First-principles data

the reaction MoF6* → MoF5* + F* on Mo(321) precovered with 16.2 B per nm², 1.11 nm² cell / rev-vdW-DF2 (remark: the surface itself rearranges; the search may have missed a lower arrangement of the layer; DFT didn't follow the whole path) / Mo-F separation at the saddle point for the dissociating bond: 2.47 Å / imaginary frequency of the transition state (magnitude, rigid slab): 93 cm⁻¹ / net Bader charge of the adsorbate at the transition state: -1.62 e / E_ZPE(TS) − E_ZPE(IS): 0.01 eV
the reaction MoF6* → MoF5* + F* on Si-terminated Mo3Si(110) precovered with 14.8 F per nm², 1.35 nm² cell / rev-vdW-DF2 (remark: the layer has a lower arrangement that the search missed; the saddle has no imaginary mode on a rigid slab; the surface itself rearranges; the layer rearranges into a higher form than its reference, and a lower one may exist; may include a further rebuilding of the surface) / Mo-F separation at the saddle point for the dissociating bond: 3.18 Å / net Bader charge of the adsorbate at the transition state: -1.05 e / E_ZPE(TS) − E_ZPE(IS): -0.02 eV